DFT results

According to PET-OMat-S (machine-learned potential), NbIrGa5 [P4/mmm] has a B_0 of 118 GPa.
At the SevenNet-l3i5+D3(BJ) (machine-learned potential) level, InSiTe3 [P-31m] shows a V/N of 30.7 Å^3/atom.
At the r2SCAN level, Ca4Bi2O [I4/mmm] (+1.5% strain along [100], no Poisson relaxation) shows a directional harmonic mean hole mass ⟨1/m_h*⟩⁻¹ of 0.226 mₑ, a strain energy per atom of 1.633 meV per atom and a uniaxial normal stress (compression negative) of 1.456 GPa.
According to r2SCAN, LiLu2NbO6 [P2_1/c] (biaxial ε_∥ = +0.8%, (010) plane) has a strain energy per atom of 0.770 meV per atom and an avg. in-plane stress (+ = tension) of 1.323 GPa.
According to HSE06, Ag2O [Fd-3m] has a theoretical density of 3.563 g/cm³, a mean distance to the closest neighbouring atom of 2.062 Å, a unit-cell parameter a of 9.524 Å and a mean Ag-site bond distance (CN = 2) of 2.062 Å. Experiment gives Ag2O (Pn-3m) a density of 7143 kg/m³, or 7.143 g/cm³ (290 K).
At the HSE06 level, EuNi2Sb2 [I4/mmm] shows a N(E) within ~0.2 eV of E_F of 0.332 states/eV per atom, an electron spin polarization in an energy window around E_F of 1.97 % and a largest single-site spin moment (m_max) of 6.686 μ_B.
At the PET-OMat-S (machine-learned potential) level, ScRuSn5 [P4/mmm] (remark: without LO-TO splitting) shows a top zone-centre optical mode of 170 cm^-1.
According to LDA, W3ReMn8 [P3m1] has a N(E) within ~0.4 eV of E_F of 1.152 states/eV per atom.